r²SCAN+rVV10 predicts that vacancy-ordered double perovskite Cs2HfI6 (331) (terminated by 2 I (out of CsI3), with CsI (out of CsI3) and Hf beneath, from the bulk band edges) has an ionization potential of 6.07 eV.